Calculated properties

formula & symmetry & case & theory & remark & lowest optical phonon at the zone centre (negative if imaginary) [cm⁻¹] \\
\hline
CsCl-type AuZn & - & +2% (001) biaxial strain, out-of-plane dimension fixed & PET-MAD-S 1.6 (machine-learned potential) & - & 111.7 \\
Hg7S5Se2 & R3m & - & Stillinger-Weber (force field) & - & 21.53 \\
Bi₃Sb & R3m & (0001)-plane biaxial strain: +1% & PBEsol+D3(BJ) & - & 57.84 \\
AuCr₂RuO₄ & C2/m & - & MACE-MPA-0 (machine-learned potential) & not the ground state & 82.20 \\
NaRb₃H₄ & Pmmm & - & DFT-LDA & - & -245.4 \\
AlVO₄ (aluminum vanadate) & P-42₁m & - & DFT (PBEsol) & - & -299.4 \\
In₃GaSe₄ & Cmmm & - & r2SCAN meta-GGA & - & 50.30 \\
Ga₂AlSbN₂As₂ & P3m1 & - & MACE-MPA-0 (machine-learned potential) & - & 30.98 \\
TaTi₃C₄ & P-43m & - & GFN1-xTB (tight binding) & - & 112.0 \\
MoRuSi & F-43m & with the lattice vectors of MoCoSi & PET-OMat-S (machine-learned potential) & - & 299.1 \\
Cu4ICl3 & P-43m & -2% biaxial strain in the (111) plane & GFN1-xTB (tight binding) & - & 58.56 \\
Mo₂Te₃S & - & 2D sheet, biaxially strained in plane by +1.2% & DFT (PBEsol) & - & 85.51 \\
InGaBAs3 & P3m1 & - & PET-OMAD-S (machine-learned potential) & - & 36.43 \\
MgGeN2 & R3m & -0.8% biaxial strain in the (0001) plane & DFT (PBEsol) & - & 147.4 \\
NaMnO₂ (sodium manganese dioxide) & C2/m & with the lattice vectors of NaNiO₂ & MACE-MPA-0 (machine-learned potential) & - & 187.2 \\
In2AlPSb2 & P3m1 & on the lattice of In2GaPSb2 & DFT (PBE) & - & 37.59 \\